## H at an interstitial site near the interface between HfO2/SiO2 and strained Si0.75Ge0.25(001) (in-plane lattice parameter of Si), a-SiO2, 1.3 Å from interface 1 = upper Si0.75Ge0.25(001) surface in contact with SiO2, 1-fold Si-bonded in the +1 state, 1-fold in the -1 state
r2SCAN results
remark: one site in one model; a metastable level in HSE06; its rebonding leaves an atom further out short of a bond; not converged with the cell's size; the same calculation in HSE06 missed its lab check
E_t − E_v (+1/0), Si0.75Ge0.25: 0.05 eV

## interstitial H near the interface of SiO2 on Si0.75Ge0.25(110) strained to Si, 0.3 Å into the Si0.75Ge0.25 from interface 1, bonded to 2 Si at charge +1, bonded to 1 Si at charge -1
r2SCAN results
remark: one site in one model; the same calculation in HSE06 missed its lab check
E_t − E_v (+1/-1), Si0.75Ge0.25: 0.28 eV